We ran binary-encounter-Bethe (BEB) theory on Hartree-Fock orbitals with an ωB97M-V threshold on gaseous SbH2(OtBu) (name: (tert-butoxo)dihydridoantimony) (remark: not checked against measurements) and found that its energy of the electron-impact ionisation cross-section maximum is 73 eV.

We ran binary-encounter-Bethe (BEB) theory on G0W0 levels//ωB97X-D3(BJ) on gaseous SiH3(CH2Ph) (name: (benzyl)silane) (remark: not checked against measurements) and found that its energy of the electron-impact ionisation cross-section maximum is 69 eV.

We ran binary-encounter-Bethe (BEB) theory on G0W0 levels//ωB97X-D3(BJ) on gaseous BMeBr2 (name: dibromo(methyl)borane) (remark: not checked against measurements) and found that its energy of the electron-impact ionisation cross-section maximum is 64 eV.

When gaseous BH(OiPr) (name: hydrido(isopropoxo)boron) is calculated with binary-encounter-Bethe (BEB) theory on G0W0 levels//ωB97X-D3(BJ) (remark: not checked against measurements), the energy of the electron-impact ionisation cross-section maximum is 76 eV.